Computed values

## near-interface O vacancy with 2 N substituted for 2 O beside it, for amorphous HfO2 on amorphous In2O3, 1.3 Å into the a-In2O3 from interface 1
HSE06 results
remark: one site in one model; a metastable level; the glass itself may hold the carrier; this method missed its lab check
thermodynamic transition level ε(+1/0) relative to the valence band maximum of amorphous In2O3: 1.69 eV